Calculated properties

Compound; Symmetry; Functional; Remark; Result
GaLa4SbO; Cmcm; r²SCAN+rVV10; -; states at the Fermi level per eV per atom of its element (O 2p) 0.052
NiCuSbSe3; P212121; r2SCAN; -; "quadrupole coupling size (Ni) 33.2 MHz; highest NQR line (Ni) 16.7 MHz; field gradient Vzz (Sb) -17.5 ×10²¹ V/m²; field gradient's asymmetry (Sb) 0.52; quadrupole coupling size (Sb) 229 MHz; highest NQR line (Sb) 65.7 MHz"
RbAsBr4; Cmcm; r²SCAN+rVV10; -; "hole density of states mass 1.9 m_e; effective density of valence states at 300 K 6.6e+19 per cm³; distance to the next valence band 0.18 eV"
Cu3NiLa4; Pm; r2SCAN; -; "mean Bader basin volume (La) 25.7 Å³; mean Bader basin volume (Ni) 22.6 Å³; mean Bader basin volume (Cu) 22.6 Å³"
marcasite LiO2; Pnnm; r2SCAN; -; "hole mass (along b) 1.3 m_e; hole mass (along a) 3.8 m_e; hole mass (along c) 5.6 m_e"
Ga2Cu4Hf3; C2/m; r2SCAN; -; "field gradient Vzz (Ga) 6.62 ×10²¹ V/m²; field gradient's asymmetry (Ga) 0.07; quadrupole coupling size (Ga) 27.4 MHz; highest NQR line (Ga) 13.7 MHz"
La2IrO5; I4/m; r2SCAN; metallic, and in good metals electrons carry most of the heat; "bulk over shear modulus 2.21; longitudinal sound speed 5.34 km/s; transverse sound speed 2.84 km/s; mean sound speed 3.17 km/s; Debye temperature 383 K; minimum lattice thermal conductivity 1.0 W/(m K)"
SnPdRh2; P4/mmm; r2SCAN; -; states at the Fermi level 0.87 per eV per atom